Calculated properties

According to PBE, the (100) surface of monoclinic GaAlO3 (C2/m) (11.5 Å film) (remark: doubtful: it includes the strain energy of another functional's geometry) has a surface energy per unit area of 0.54 J/m². At the r2SCAN+rVV10 level, AlNbO4 (Cmc21) shows an electron band mass of 2.31 m₀.